DFT results

the orthorhombic AgCuAu2Sn2 (0 1 0) surface (space group Cmme) (19.9 Å film) was studied in PET-OMAD-S (machine-learned potential), where its γ_surf equals 0.69 J/m^2.
the tetragonal Ca6ZnGa (1 0 0) surface (space group I4/mmm) (13.1 Å film) was studied in LDA (remark: doubtful: it includes the strain energy of another functional's geometry), where its γ_surf equals 0.65 J/m^2.
the tetragonal HfZr3NbN5 (1 1 0) surface (space group I4mm) (4.5 Å film) was studied in GGA-PBEsol, where its γ_surf equals 1.60 J/m^2.
Within GGA-PBEsol, the tetragonal ordered PbSe0.5Te0.5 (0 0 1) surface (space group I41/amd) (9.4 Å film) is found to have a γ_surf of 0.29 J/m^2.
Within r²SCAN+SOC, the (10-10) surface of Mg3Y3CuZn2 (space group P-62m) (19.2 Å film) (remark: doubtful: it includes the strain energy of another functional's geometry) is found to have a γ_surf of 1.32 J/m^2.
the tetragonal Cs2RuO2Cl4 (1 0 0) surface (space group I4/mmm) (14.5 Å film) was studied in r²SCAN+rVV10, where its γ_surf equals 0.18 J/m^2.
the orthorhombic Pt4In (0 0 1) surface (space group Imma) (6.9 Å film) was studied in r²SCAN+D3(BJ)-ATM+SOC (remark: doubtful: it includes the strain energy of another functional's geometry), where its γ_surf equals 1.97 J/m^2.
Within PET-OMat-S (machine-learned potential), the orthorhombic CoGa2 (0 0 1) surface (space group Cmcm) (6.9 Å film) is found to have a γ_surf of 1.19 J/m^2.
the monoclinic AgAuTe (0 0 1) surface (space group C2/m) (22.2 Å film) was studied in GGA-PBEsol, where its γ_surf equals 0.37 J/m^2.
Within LDA, the orthorhombic MgYAl4 (1 0 0) surface (space group Immm) (4.5 Å film) (remark: doubtful: it includes the strain energy of another functional's geometry) is found to have a γ_surf of 1.22 J/m^2.
Within PET-OMat-S (machine-learned potential), the triclinic Mg5Rh4Ga2 (0 0 1) surface (space group P-1) (7.5 Å film) is found to have a γ_surf of 1.46 J/m^2.
Within LDA, the (10-10) surface of Hf3RhCo2Al3 (space group P-62m) (17.8 Å film) (remark: doubtful: it includes the strain energy of another functional's geometry) is found to have a γ_surf of 2.40 J/m^2.
Within LDA, the rhombohedral InBiTe2 (11-20) surface (space group R3m) (6.6 Å film) (remark: doubtful: it includes the strain energy of another functional's geometry) is found to have a γ_surf of 0.48 J/m^2.
Within BEEF-vdW, the (110) surface of CaZnP (space group C2/m) (11.2 Å film) (remark: doubtful: it includes the strain energy of another functional's geometry) is found to have a γ_surf of 0.99 J/m^2.
Within HSE12s, the tetragonal Nb7Ru (1 0 0) surface (space group I4/mmm) (4.6 Å film) (remark: doubtful: it includes the strain energy of another functional's geometry) is found to have a γ_surf of 2.52 J/m^2.
the monoclinic ordered Hf0.25Zr0.5Ti0.25N (0 1 0) surface (space group C2/m) (6.3 Å film) was studied in PET-MAD-S 1.6 (machine-learned potential), where its γ_surf equals 2.84 J/m^2.
Within GGA-PBEsol, the tetragonal CoCu5Al (1 0 0) surface (space group I4mm) (5.2 Å film) (remark: doubtful: the cells may differ in a second way, such as a distortion that only some of them made, so their differences needn't come from the stated change) is found to have a γ_surf of 1.74 J/m^2.
Within r²SCAN, the orthorhombic V3Cu (0 1 0) surface (space group Cmmm) (3.9 Å film) is found to have a γ_surf of 2.38 J/m^2.
Within HSE, the (010) surface of Ba2Pt2In (space group C2/c) (6.2 Å film) (remark: doubtful: it includes the strain energy of another functional's geometry) is found to have a γ_surf of 0.69 J/m^2.
Within PET-MAD-S 1.6 (machine-learned potential), the tetragonal Ti5WZn2 (1 0 0) surface (space group I4/mmm) (9.0 Å film) is found to have a γ_surf of 2.09 J/m^2.
Within r²SCAN, the tetragonal SrCuSeF (1 0 0) surface (space group P4/nmm) (8.0 Å film) is found to have a γ_surf of 0.61 J/m^2.
the orthorhombic Nb6Mo5Al (0 0 1) surface (space group Immm) (13.6 Å film) was studied in r²SCAN+SOC (remark: doubtful: it includes the strain energy of another functional's geometry), where its γ_surf equals 2.81 J/m^2.
the orthorhombic CaMgPd (0 0 1) surface (space group Pnma) (12.6 Å film) was studied in HSE (remark: doubtful: it includes the strain energy of another functional's geometry), where its γ_surf equals 0.85 J/m^2.
the trigonal Cu2AsCl (11-20) surface (space group P3m1) (6.6 Å film) was studied in GGA-PBEsol, where its γ_surf equals 0.09 J/m^2.
The (110) surface of Ba3Pb5 (space group Cmcm) (14.0 Å film) was studied in HSE (remark: doubtful: it includes the strain energy of another functional's geometry), where its γ_surf equals 0.40 J/m^2.
Within HSE, the tetragonal MnCo3 (1 0 0) surface (space group I4/mmm) (6.9 Å film) (remark: doubtful: it includes the strain energy of another functional's geometry) is found to have a γ_surf of 1.34 J/m^2.
Within r²SCAN+D3(BJ), the monoclinic ordered Mg0.75Zn0.25O (0 1 0) surface (space group Cm) (6.6 Å film) is found to have a γ_surf of 1.65 J/m^2.
the tetragonal Nb5Mn4Ru (1 1 0) surface (space group P4/mmm) (8.6 Å film) was studied in MACE-MPA-0 (machine-learned potential), where its γ_surf equals 1.94 J/m^2.
Within r²SCAN, the hexagonal RhZn2Ga (0001) surface (space group P63/mmc) (4.0 Å film) is found to have a γ_surf of 1.24 J/m^2.
the monoclinic In6PSb5 (1 0 0) surface (space group C2) (20.4 Å film) was studied in LDA (remark: doubtful: it includes the strain energy of another functional's geometry), where its γ_surf equals 0.55 J/m^2.
the cubic TiVMoPt (1 1 0) surface (space group F-43m) (8.7 Å film) was studied in PET-MAD-S 1.6 (machine-learned potential), where its γ_surf equals 2.53 J/m^2.
Within GGA-PBEsol, the trigonal WTi2SiC4 (11-20) surface (space group P3m1) (6.5 Å film) is found to have a γ_surf of 2.04 J/m^2.